First-principles data

formula, system, theory, largest force drawing AlF back toward the surface [eV/Å], upward displacement of the AlF at maximum restoring force [Å], ejection angle from the surface normal as the AlF clears the surface [degrees], parallel kinetic energy E∥ of AlF on clearing the surface [eV], kinetic part of the AlF rovibrational energy at escape [eV], substrate kinetic energy as AlF escapes from the surface [eV]
"AlN(10-10) fully terminated with F on the top Al atoms and H on the top N atoms, one per atom", "recoil ejection of AlF from the surface, single trajectory, recoil energy 14.74 eV, whole AlF group kicked along the outward surface normal, 3 Al–N bonds to the surface, group's Al atom 1.56 Å below the topmost atom, 0.93 nm² cell, 0 K", r2SCAN molecular dynamics, 6.26, 1.04, 50, 0.93, 0.01, 2.65